{"compound": "Si dangling bond (backed by three C) with added O near the interface of nitrided SiO2 on the polar faces of 4H-SiC", "system": "0.7 Å into the 4H-SiC from interface 1, the Si face, (0001), of 4H-SiC against nitrided SiO2", "method": "r2SCAN", "remark": "one site in one model; one charge is only metastable; a lower structure may be missing; the passivant also bonds to other atoms; the same calculation in HSE06 missed its lab check", "transition level above valence band of 4H-SiC (0/-1) [eV]": -0.66}